1. Ca3PdGa3Ge2 (space group #189), +1% biaxial strain in the (0001) plane: DFT-r2SCAN lattice constant a 7.035 Å, lattice parameter c 4.328 Å, mass per unit volume 5.201 g/cm³, average nearest-neighbor distance ⟨dNN⟩ 2.810 Å, shortest Ca nearest-neighbour distance 2.964 Å, longest Ca–neighbour distance in the first coordination sphere 3.646 Å
2. CoPt2Cu2 (space group #164): DFT-r2SCAN volume 13.3 A^3/atom
3. Nb2MoWS8 (space group Pmm2): PET-OMAD-S (machine-learned potential) (remark: doubtful: it includes the strain energy of another functional's geometry) ΔEf -1.04 eV atom⁻¹
4. LaZnGe (space group #194): optB88-vdW ΔEf -0.72 eV atom⁻¹
5. MgLa3N (space group Pmmm), -2% biaxial strain in the (010) plane: HSE12s calculated E_gap 0.00 eV
6. MoAu2 (space group Cmcm), on the lattice of MoPd2: DFT-r2SCAN average nearest-neighbor distance ⟨dNN⟩ 2.683 Å, Au-site bond length averaged over the 12 nearest neighbours 2.768 Å
7. Ca2CuGa3Al4 (space group #115): DFT-r2SCAN lattice constant a 4.175 Å, lattice parameter c 11.02 Å, mass per unit volume 3.986 g/cm³, average nearest-neighbor distance ⟨dNN⟩ 2.675 Å
8. Mo2Ni (space group I4/mcm), -0.8% biaxial strain in the (001) plane: DFT-r2SCAN relative change in the (001) interplanar spacing 0.764 %
9. CdHg2Zn2S5 (space group #160): AM05 (remark: doubtful: it includes the strain energy of another functional's geometry) ΔEf -0.44 eV atom⁻¹
10. H3CdSI3 (space group #1): B1WC calculated smallest direct gap 3.078 eV
11. Cs6BiSbSe6 (space group R3m): DFT-PBEsol C13 10.70 GPa, C33 33.31 GPa, C44 6.98 GPa, median energy of optical transitions 4.944 eV, ν (Hill average) 0.299, longitudinal sound velocity vl (polycrystalline) 1.986 km s⁻¹
12. Sc5Co (space group C2/m), +1% biaxial strain in the (001) plane, other dimensions held: vdW-DF near-Fermi-level density of states (DOS, window half-width ≈ 0.2 eV) 1.368 states/eV per atom